We ran HSE06-D3(BJ)//r2SCAN+rVV10 on the reaction SiCl3* + H* → SiCl2* + HCl(g) (elimination from an adsorbed fragment; the group's Cl leaves with the other site's H, and its Si atom bonds to that site) at two bonded surface atoms (Si-SiCl3 and Si-H) on otherwise H-covered Si(110) (1.25 nm² cell) (remark: its k-points omit Γ, so the gap may be too wide) and found that its lowest unoccupied level of the slab (after the step, with any gaseous product gone, relative to vacuum) is -3.36 eV.
We ran r2SCAN+rVV10 on the etch step (*O)SiF3 + HF(g) + HF(g) → *OH + HF(g) + SiF4(g) (HF breaking the last Si-O back bond, with a second HF as the proton's relay; once the site has reacted with 1 HF) on a-SiO2 with 4.1 F atoms/nm² (Si site with initial Si-F bond lengths of 1.56, 1.57 and 1.57 Å and Si-O of 1.61 Å, cleavage of the 1.61 Å bond, 1.45 nm² surface cell) (remark: one edge is a state of the slab's back; one patch of a glass that a learned potential made; one site of one small amorphous model; the surface is metastable, as it has a lower form) and found that its lowest unoccupied level of the slab (after the step, with any gaseous product gone, relative to vacuum) is -1.92 eV.